{"formula": "the reaction BF* → B* + F* on Mo(321) precovered with 23.4 B per nm²", "case": "1.11 nm² cell", "xc": "rev-vdW-DF2", "remark": "this method missed its lab check on clean surfaces' barriers; the surface itself rearranges; the layer rearranges into a lower form than its reference; the layer has a lower arrangement that the search missed", "reverse activation barrier from the separately adsorbed products [eV]": 0.58}